Simulation summary

a-InGaZnO4 at a low density of 5.53 g/cm³, H atom (neighbours Zn at 1.71 Å (which has 4 O), In at 1.89 Å (5 O); nearest O at 2.46 and 2.55 Å) at interstitial H (charge -1; as H on metal; nearest metals Zn at 1.7 Å, In at 1.9 Å, Zn at 2.9 Å, In at 2.9 Å and In at 3.4 Å) by HSE06 on r2SCAN geometries (remark: such values missed their lab check, which had only other elements; a learned potential made the glass; usually not the lowest form at this charge) => ²H quadrupolar coupling constant (C_Q) 0.045 MHz, EFG asymmetry parameter η 0.71